Crystal, Symmetry, System, Functional, Electronic DOS in a window of about ±0.2 eV centered on the Fermi energy [states/eV per atom]
TaNbCSn, "P-3m1, #164", on the lattice of VNbCSn, PBEsol, 0.386